First-principles data

## Ti5Nb3 (Pmm2, #25)
r²SCAN results
bulk modulus: 121 GPa